First-principles data

compound	case	functional	remark	transition-state energy above the adsorbed reactants [eV]	energy of the transition state with respect to the infinitely separated reactants [eV]
α-cristobalite SiO2(101) with a single-silanol surface concentration of 4.9 × 10¹⁴ cm⁻²	reaction O-AlBr2* + NH3 → O-AlBr(NH2)* + HBr (co-reactant's ligand exchange; following O-H* + AlBr3 → O-AlBr2* + HBr; the grafted Al is bonded to one O and one OH of the surface), slab area 1.63 nm² per cell	r²SCAN+rVV10	this method missed its lab check on barriers; a lower path may exist; the products lie above the transition state; the saddle covers only part of the step; the saddle may be that of another motion	2.04	0.83